Simulation summary

trigonal palladium ditelluride in P-3m1, -0.8% biaxial strain in the (0001) plane by GGA-PBE → density of states within about 0.2 eV of the Fermi level 0.487 states/eV per atom, mean Fermi velocity 6.619 10⁵ m/s, energy relative to the unstrained cell 1.179 meV/atom, mean in-plane stress, positive in tension -0.903 GPa
orthorhombic C2Si3 in Imm2 by LAK → density of states within about 0.2 eV of the Fermi level 0.128 states/eV per atom
orthorhombic ordered TaSi0.5Ge0.5 in Pmmm, on the lattice of Hf2SiGe by GGA-PBE → density of states within about 0.2 eV of the Fermi level 0.570 states/eV per atom
monoclinic C4NbTa2Ti in P2/m, -1.6% uniaxial strain along [010] by GGA-PBE → density of states within about 0.2 eV of the Fermi level 0.317 states/eV per atom, energy relative to the unstrained cell 4.711 meV/atom, uniaxial stress, positive in tension -8.420 GPa
CsCl-type RuSc, at 6 GPa by GGA-PBEsol → density of states within about 0.2 eV of the Fermi level 0.876 states/eV per atom, mean Fermi velocity 5.367 10⁵ m/s, melting point 2176 K [lab value: RuSc (B2, Pm-3m) at ambient pressure: melting point = 2473 K]
orthorhombic AgCu3Ni2Sn2 in Amm2, at 16 GPa by LDA → density of states within about 0.2 eV of the Fermi level 0.381 states/eV per atom
rhombohedral CHfNTi in R3m by revPBE → density of states within about 0.2 eV of the Fermi level 0.283 states/eV per atom
Nb3Co in Pm-3n by GGA-PBEsol → density of states within about 0.2 eV of the Fermi level 0.865 states/eV per atom
tetragonal Al5CoRh4 in P4/m by r²SCAN → density of states within about 0.2 eV of the Fermi level 0.274 states/eV per atom
BiRuO3 in P4mm, at 5 GPa by LDA → density of states within about 0.2 eV of the Fermi level 0.570 states/eV per atom
WAl in Cmmm by GGA-PBEsol → density of states within about 0.2 eV of the Fermi level 0.450 states/eV per atom
orthorhombic titanium monosilicide in Cmmm by GGA-PBE → density of states within about 0.2 eV of the Fermi level 0.583 states/eV per atom, mean Fermi velocity 4.376 10⁵ m/s
tetragonal AgAu2Sn2 in I41/amd by PBEsol+D3 → density of states within about 0.2 eV of the Fermi level 0.346 states/eV per atom
cubic InO3Sc in Pm-3m, on the lattice of InAlO3 by vdW-DF-C09 → density of states within about 0.2 eV of the Fermi level 0.330 states/eV per atom
TiAl3-type Ga3Ta, at 6 GPa by GGA-PBEsol → density of states within about 0.2 eV of the Fermi level 0.182 states/eV per atom
cubic CHf4N3 in Pm-3m, +1% biaxial strain in the (001) plane, other dimensions held by GGA-PBEsol → density of states within about 0.2 eV of the Fermi level 0.274 states/eV per atom, energy relative to the unstrained cell 4.733 meV/atom, mean in-plane stress, positive in tension 6.824 GPa